Simulation summary

We ran r2SCAN+rVV10 on the lanthanum bismuth telluride La3BiTe2 in #71 and found that its volume is 34.6 Å3/atom.

When the strontium phosphide SrP4 in #14 is calculated with HSE06, the computed minimum direct band gap is 1.31 eV and the computed electronic band gap Eg with SOC included is 0.85 eV.